First-principles data

## zinc-blende gallium arsenide (F-43m), complex of sulfur incorporated on the arsenic sublattice and silicon incorporated on the gallium sublattice, charge 0, C3v symmetry, local vibrational mode: the highest of 3, shared by the defect's S and Si, 2-fold degenerate
r2SCAN meta-GGA results
vibrational isotope shift Δν in the harmonic approximation with the defect's S changed from ³²S to ³⁴S: -4.1 1/cm
²⁸Si→³⁰Si isotope shift of the harmonic frequency for the defect's Si atom: -1.1 1/cm